r2SCAN ΔSCF on r2SCAN+rVV10 geometries gives an N atom (in C8H25N4Sn; bonded to H, 2 C and Sn; donating an H bond to O) of reacted Sn(NMe2)4 (turned into C8H25N4Sn (with H from the slab, on Hf and N)) on aminated monoclinic HfO₂(001) with 3.8 × 10¹⁴ cm⁻² bridging NH₂ and 3.8 × 10¹⁴ cm⁻² bridging OH (adsorbate coverage of 0.95 per nm²) (remark: not checked against measurements; the surface is metastable, as it has a lower form; other products may be lower) a N 1s core-level shift relative to N bonded to 2 C and Sn in gas-phase Sn(NMe2)4 of 0.98 eV, an initial-state term of the nitrogen 1s core-level shift (CLS), taking nitrogen bonded to 2 C and Sn in an isolated Sn[N(CH₃)₂]₄ molecule as zero of 1.72 eV and a core-hole screening contribution to the nitrogen 1s shift relative to N bonded to 2 C and Sn in gaseous Sn(NMe2)4 of -0.74 eV.
r2SCAN gives a Zn atom (with a share of the trapped electrons; neighbours O at 2.08, 2.11 and 2.17 Å; nearest metal Zn at 2.60 Å; 1.56 Å from the defect) at an O vacancy (charge 0; the missing O was bonded to 4 Zn; nearest metals Zn at 1.6 Å, Zn at 1.6 Å, Zn at 1.7 Å, Zn at 2.1 Å and Ga at 3.5 Å) in In-Ga-Zn oxide (amorphous, 5:1:6 metal atomic ratio) (remark: not checked against measurements; a learned potential made the glass; with the core hole its sign may differ) an initial-state ΔBE(Zn 1s) vs. the Zn mean in the defect-free film of 1.15 eV and a Zn 1s binding energy shift in the initial-state approximation, relative to the same atom without the defect of 0.72 eV.
ωB97M-V with measured sublimation enthalpies and rev-vdW-DF2's formation energy of the solid predicts that the reaction Ru(EtCp)2(g) + 1/2 [Al(N(CH3)2)3]2(g) → RuAl(s) + 2 cyclo[C(CHCH3)CHCHCHCH](g) + 3 CH3NCH2(g) + 5/2 H2(g) (remark: this method missed its lab check) has a ΔH_298K for the reaction of 6.60 eV.
LAK on r2SCAN geometries gives an O atom (bonded to 1 In and 3 Zn; 3.92 Å from the defect) at an O vacancy (charge +2; the missing O was bonded to 2 In and 2 Zn; nearest metals Zn at 2.2 Å, Zn at 2.7 Å, In at 2.8 Å, In at 3.0 Å and Zn at 3.1 Å) in amorphous indium zinc oxide with an atomic In:Zn ratio of 1:2 (remark: such values missed their lab check; a learned potential made the glass) a ¹⁷O quadrupole coupling constant (C_Q) of -2.50 MHz.
DD-PBE0 gives F on O's site in amorphous Ga-Zn oxide (Ga:Zn = 5:1) (at an O site originally bonded to Ga at 1.79 Å, Ga at 1.88 Å, Ga at 1.91 Å) (remark: a learned potential made the glass; not checked against measurements; one site in one model; one of its charges may have a lower form; it settled at another place or with other bonds) a (+/-) level's depth below the conduction band minimum of 0.93 eV.
r2SCAN on HSE06 geometries gives Al on Si's site next to interstitial Li in alpha-quartz SiO2 (P3221) (charge +1, spin 1/2, about C1 symmetry, nucleus: Li with 4 O at 1.93 to 2.00 Å, 1 Al at 2.58 Å and 1 Si at 2.59 Å, part of the defect, 3.8 Å from the atom with the most spin) (remark: HSE06, which gave the structure, may spread the hole too far) an isotropic hyperfine constant a(⁷Li) of -0.60 MHz, a ⁷Li dipolar hyperfine coupling T (A∥ = a_iso + 2T) of 0.50 MHz, a ⁷Li quadrupolar coupling constant CQ of 0.10 MHz and a net spin within the atom's Voronoi cell of 0.000 electrons.
ωB97M-V/SMD//B3LYP-D4 with no outer waters predicts that the aqueous conversion of [Co(C3H4N2)(H2O)5]³⁺ (octahedral, singlet, ligand bound by 1 ring N, protonated at ring N) to [Co(C3H4N2)(H2O)5]³⁺ (octahedral, quintet, ligand bound by 1 ring N, protonated at ring N) (ligand, in any protonation state: imidazole) (remark: not checked against measurements; a species may have a lower form) has a standard Gibbs free energy change at 25 °C of -14.9 kJ/mol.
HSE06 on r2SCAN geometries predicts that an O atom (bonded to 3 In and 1 Ga; 2.49 Å from the defect) at an O vacancy holding one H (charge -1; as H on metal; the missing O was bonded to 2 In, 1 Ga and 1 Zn; nearest metals Ga at 1.6 Å, In at 2.1 Å, In at 2.2 Å, Zn at 2.9 Å and Zn at 3.0 Å) in In-Ga-Zn oxide (amorphous, 3:2:1 metal atomic ratio) (remark: such values missed their lab check; a learned potential made the glass; it may ionize in a larger cell; metals trap two of the electrons, and in HSE06 such forms are almost never as stable as charge +1) has a ¹⁷O quadrupole coupling constant (C_Q) of -2.16 MHz.
r2SCAN on HSE06 geometries gives C replacing O (C_O) in bixbyite indium sesquioxide (Ia3̄, cubic) (charge +3, spin 1/2, about C1 symmetry, nucleus: In with 3 O at 2.01 to 2.32 Å and 1 C at 2.12 Å, with the most spin) (remark: this charge is never the stable one; the isotropic part lacks core polarization) a Fermi contact hyperfine parameter a of ¹¹⁵In of 1156 MHz and a b(¹¹⁵In) (A∥ = a + 2b) of 76.4 MHz.
r2SCAN gives Pd replacing C (Pd_C) in molybdenum hemicarbide (Pbcn, orthorhombic) (Δμi ≤ 0 and vacancy E_f ≥ 0 as the only bounds on the rich limits, no limits from other compounds) (remark: not checked against measurements) a solution energy of Pd under Mo-rich conditions, relative to bulk Pd of 4.91 eV and a solution energy of Pd under C-rich conditions, relative to bulk Pd of 5.42 eV.
r2SCAN gives the vacancy-As pair (V_Si–As_Si) in 4H-carborundum (global-minimum configuration found for each charge state) (remark: the spin is unsure; not checked against measurements) a V_rel (q = -1, EF = VBM) of 4.9 Å3, a relaxation volume (charge state -1, electron reservoir at the CBM) of 4.6 Å3, a dΔE_f/dε for (001) in-plane biaxial strain (positive in tension), q = -1, εF = 0 at the VBM of -80 meV/%, a strain derivative of the defect formation energy for uniaxial stress along [100] (tensile strain positive), charge state -1, EF at the VBM, minimum over defect orientations of -39 meV/% and a strain coefficient of the formation energy (tension positive) for uniaxial loading along [100] with free lateral relaxation, most positive over orientations, charge -1, Fermi level at EV of -22 meV/%.
LDA + Kubo-Greenwood on PBEsol geometries gives randomly distributed Cu_Al substitutional defects in aluminium (Fm3̄m, cubic) (concentration of 12.0 per 100 host sites, no thermal vibrations, isotropic average) a ρ_res of 6.3 μΩ·cm and a ρ_res/c (c = defect concentration) of 0.52 μΩ cm per % of sites.
r2SCAN predicts that the Zn-N pair (Zn_Ga–N_O) in indium gallium zinc oxide (P2/m, monoclinic) (ordered-cation cell, O site, neighbours 2 Ga + 2 Zn, d_avg = 1.99 Å, M = 2 μB (q = 0), M = 1 μB (q = -1), metastable at q = -1) (remark: one charge is never the lowest (negative U); the pair isn't bound at some charges; such energies were too low in their lab check) has an Eem^vert (e⁻ capture, initial q = 0) of 0.57 eV, a vertical absorption energy for exciting an electron from the defect at charge -1 to the conduction band of 1.68 eV, a vertical optical emission energy, defect to valence band, charge -1 before capture of 0.11 eV and an E_opt (vertical), hole photoionization to the valence band from charge 0 of 1.22 eV.
LAK with a full core hole on r2SCAN geometries predicts that the mean spectrum of 8 random O atoms in amorphous indium gallium oxide with an atomic In:Ga ratio of 1:5 (quenched structure 8, no defects, broadening of 1 eV, energy axis shifted so the ZnO peak matches experiment) (remark: such values missed their lab check; a learned potential made the glass) has an O K-edge XANES onset energy at σ = 0.25 Mb of 532.57 eV, an O K-edge XAS centroid (528–548 eV) of 538.80 eV and an energy of the sole O K-edge XANES peak of 534.6 eV.
harmonic transition-state theory on RPBE//rev-vdW-DF2 gives the reaction HCOOH* → HCO* + OH* on Ir(211) precovered with 1.6 (MeCp) per nm² (slab cell with a surface area of 1.82 nm²) a log₁₀ of the forward rate constant kf (s⁻¹) at 200 °C of 6.4, a log₁₀ of the forward rate constant kf (s⁻¹) at 300 °C of 7.3, a log₁₀ of the forward rate constant kf (s⁻¹) at 400 °C of 8.0 and a 300 °C reverse rate constant per site at unit coverages, log10(k/s⁻¹) of 0.2.
PBEsol ΔSCF on r2SCAN+rVV10 geometries gives a C atom (in C11H13Hf; bonded to H, 2 C and Hf; one of 9 alike) of reacted HfCp2Me2 (split into C11H13Hf (on Mo) and CH3 (on Mo)) on bare Mo(110) (coverage 0.89 per nm²) (remark: not checked against measurements; other products may be lower) a core-level C 1s binding-energy shift (relative to C bonded to H, 2 C and Hf in gaseous HfCp2Me2, after adding the adsorbate-free surface's work function) of -0.71 eV.
transition-state theory on r2SCAN+rVV10 predicts that the reaction Ga-N-H* + SiH2I2 → Ga-N-SiH2I* + HI (next cycle's ligand exchange; following N-H* + GaMe3 → N-GaMe2* + CH4 and then N-GaMe2* + NH3 → N-GaMe(NH2)* + CH4 and then N-GaMe(NH2)* + NH3 → N-Ga(NH2)2* + CH4; the grafted Ga is bonded to one N and one NH2 of the surface) on β-Si₃N₄(0001) with respective NH₂ and NH surface densities of 6.0 and 6.0 nm⁻² (A_cell = 1.50 nm²) (remark: this method missed its lab check on barriers; a higher saddle may lie on the way) has a base-10 logarithm of the forward reaction rate (s⁻¹ per vacant site) for the gaseous reactant at 1 Torr and 400 °C of 1.4, a base-10 logarithm of the forward reaction rate constant (s⁻¹) from the adsorbed complex at 100 °C of -6.6, a base-10 logarithm of the forward reaction rate constant (s⁻¹) from the adsorbed complex at 200 °C of -2.5, a base-10 logarithm of the forward reaction rate constant (s⁻¹) from the adsorbed complex at 300 °C of 0.2 and a base-10 logarithm of the forward reaction rate constant (s⁻¹) from the adsorbed complex at 400 °C of 2.0.
optB86b-vdW on r2SCAN geometries predicts that Be solute in titanium disilicide (Cmcm, orthorhombic) (Δμi ≤ 0 and vacancy E_f ≥ 0 as the only bounds on the rich limits, no limits from other compounds) (remark: the same calculation in r2SCAN missed its lab check) has an equilibrium Ea for Si-vacancy-assisted diffusion from the ground-state site, Ti-rich of 1.18 eV and an equilibrium Ea for Si-vacancy-assisted diffusion from the ground-state site, Si-rich of 2.03 eV.
r2SCAN gives the F-As pair (Fᵢ–As_Si) in c-elemental silicon (total magnetic moment 0 μB for q = +2 and 1 μB for q = +1) (remark: one charge is never the lowest (negative U); the pair isn't bound at some charges; from an extrapolated curve; such barriers missed their lab check, and real ones can be far lower) a Marcus-theory energy barrier to electron capture, initial charge +2 of 0.12 eV and a Marcus barrier for hole capture in charge state +1 of 0.15 eV.
rev-vdW-DF2 gives SiHCl₃ adsorbed on (112)-oriented, Si-terminated tetragonal MoSi₂ after predeposition of 16.9 Si atoms per nm² (slab cell with a surface area of 1.24 nm²) (remark: the surface itself rearranges; the layer rearranges into a lower form than its reference; the layer has a lower arrangement that the search missed) a net charge of the adsorbed species by Bader analysis of -0.06 e, a Δφ on adsorption of 0.11 eV and a highest-frequency harmonic mode of the adsorbate of 2201 cm⁻¹.
LDA gives a Janus monolayer of SnS-type Ge₂SSe with the GeS half above and the GeSe half below (off-centring reoriented along the zigzag axis, fixed polar-form cell) (remark: not checked against measurements) a relative energy (polar phase set to zero) of 51.52 meV per 4-atom cell.
r2SCAN-D4/SMD//B3LYP-D4 with 12 explicit outer waters gives the aqueous equilibrium [Y(C2HO4)(H2O)6]²⁺ + H2O ⇌ [Y(C2O4)(H2O)7]⁺ + H⁺ (ligand, in any protonation state: oxalate) (remark: the same calculation in ωB97M-V/SMD missed its lab check; the method's mean absolute error on like measurements is 2.6 log units) a pK_a at 25 °C of -3.5.
RPBE gives boron monoarsenide (F4̄3m, cubic) (relaxed [111] tensile loading at a fixed hydrostatic pressure of −2 GPa, stress and strain measured from equilibrium at that pressure) a σ_true at 13.8% tensile strain of 22.5 GPa, a σ_true at 15% tensile strain of 22.4 GPa, a σ_true at 15.6% tensile strain of 21.8 GPa, a σ_true at 16.2% tensile strain of 21.3 GPa and a σ_true at 17.5% tensile strain of 19.4 GPa.
HSE06 gives an In vacancy near the interface of In₀.₅Ga₀.₅As strained in-plane to the InP(001) lattice (2.2 Å into the In0.5Ga0.5As from interface 1, at a site bonded to 4 As, Fermi level at the VBM of In0.5Ga0.5As, against tetragonal In) (remark: one site in one model; a hybrid's energy for a metal is a doubtful reference; not checked against measurements) a formation energy, charge state -2 of 4.28 eV.
HSE06 on r2SCAN+rVV10 geometries predicts that aluminum-doped Hf₀.₂₅Zr₀.₇₅O₂, antipolar orthorhombic phase (Pbca), 12.5% of cation sites doped, 3.12% of oxygen sites vacant as compensation (no applied stress, one SQS realization with cell contents Zr₂₁Hf₇Al₄O₆₂) (remark: not checked against measurements) has a calculated band gap (counting any defect levels) of 5.2 eV.
transition-state theory on rev-vdW-DF2 with r2SCAN+rVV10's prefactor predicts that a single F atom adsorbed on monolayer 1T-PtS₂ (remark: the same calculation in r2SCAN+rVV10 missed its lab check on barriers) has a per-path rate constant for hopping in the lowest-barrier direction at 25 °C of 33000 s⁻¹, a per-path rate constant for hopping in the lowest-barrier direction at 100 °C of 1.6e+06 s⁻¹, a per-path rate constant for hopping in the lowest-barrier direction at 250 °C of 1.4e+08 s⁻¹ and a per-path rate constant for hopping in the lowest-barrier direction at 400 °C of 1.7e+09 s⁻¹.
r2SCAN predicts that Au migration by the vacancy mechanism in ZrC (Fm-3m) (on Zr's site, paired with a vacancy of Zr) (remark: not checked against measurements) has an Eb(solute–vacancy), with Eb > 0 for attraction of 3.26 eV.
PBE0-D3(BJ)//ωB97X-D3(BJ) gives the product adduct in the gas-phase ligand-exchange reaction of Ru(CH₃)₂Cl₂ with Al(CH₃)₃ to give Ru(CH₃)₃Cl and Al(CH₃)₂Cl (2S+1 = 3) (remark: not checked against measurements) a H − H(separated reactants) at 298 K of -157.7 kJ/mol.
DD-PBE0 on HSE06 geometries predicts that the vacancy-F pair (V_O–F_O) in zirconium orthosilicate (I4₁/amd, tetragonal) (charge -2, spin 1/2, about Cs symmetry, nucleus: F with 2 Zr at 2.08 to 2.26 Å, part of the defect, 4.32 Å from the atom with the most spin) has an isotropic ¹⁹F hyperfine coupling constant of -38.2 MHz, a ¹⁹F axial hyperfine parameter (A∥ − a_iso)/2 of -3.87 MHz and a net spin within the atom's Voronoi cell of -0.003 electrons.
rev-vdW-DF2 gives the reaction HN(CH3)2* → N(CH3)2* + H* on Al-terminated γ-TiAl(110) precovered with 17.5 Al per nm² (slab cell with a surface area of 1.37 nm²) a N-H separation at the saddle point for the dissociating bond of 1.59 angstrom, a ν‡ (magnitude of the imaginary frequency, fixed slab) of 864 cm⁻¹, a q_Bader(ads) at the TS of -1.02 e and an E_ZPE(TS) − E_ZPE(IS) of -0.26 eV.
r2SCAN gives one excess La atom in amorphous Si-rich silicon nitride (SiN) hydrogenated to 13 at.% H (charge state q = +1, lowest-energy site per supercell, averaged over supercells) (remark: this method missed its lab check; the glass is a bond-switching model) a nearest-neighbour distance from La of 2.27 angstrom.
r2SCAN+rVV10 gives the band of the skeletal bend at CH bonded to two C and Ru (the lower in wavenumber of 2 such; 2 modes per cell) at the reacting site after the step RuCp2 → Ru(C5H5)* + C5H5* on bare Ta(110) surface (1.2 nm² per periodic cell) (remark: such values missed their lab check in r2SCAN+rVV10; the product may have lower forms) an intensity-weighted average harmonic wavenumber of 585 cm⁻¹ and a harmonic frequency with H replaced by D of 519 cm⁻¹.